[PBEsol] Mn2SeTe (R-3m), +2.4% shear strain between [11-20] and [1-100]: average nearest-neighbour interatomic distance = 2.666 Å, d_min(Se–first shell) = 2.614 Å, largest Se–ligand distance in the first coordination shell = 2.650 Å
[SevenNet-l3i5 (machine-learned potential)] Mg-Y-Sc-Rh compound MgY₄ScRh₂ (R3̄m, #166): formation energy per atom = -0.31 eV per atom
[PBE+D3] 4H-SiC (P6₃mc, #186): calculated smallest direct gap = 3.423 eV [observed: SiC (3C, F-43m): smallest direct gap 6.0 eV (298 K)]
[GW (G₀W₀@PBE)] 2H-SnS2 (P-3m1): calculated energy gap = 1.97 eV [observed: band gap 2.3 eV (hexagonal)]